Computed values

H-covered Si(110) surface, apart from the reacting sites, reaction GeCl2(g) → GeCl2* (addition to dangling bonds; the Ge atom bridges the two sites) at two bonded surface atoms (bare Si and bare Si), surface supercell of 1.25 nm² / HSE06-D3(BJ)//r2SCAN+rVV10 (remark: r2SCAN+rVV10 missed its lab check on barriers; a barrierless path may exist; a lower path may exist) / activation energy with respect to the adsorbed reactant 0.12 eV / saddle-point energy relative to the separated reactants -0.94 eV / reverse activation barrier E_a(rev) 0.63 eV
a-SiO₂ (4.1 OH/nm²), reaction O-H* + Si(NCO)4 → O-Si(NCO)3* + HNCO, supercell area of 1.45 nm² / rev-vdW-DF2//r2SCAN+rVV10 (remark: r2SCAN+rVV10 missed its lab check on barriers; one patch of a glass that a learned potential made; the adsorbed and transition states count from slightly different forms of the surface; the slab has a lower form) / energy barrier with respect to the adsorbed state 1.27 eV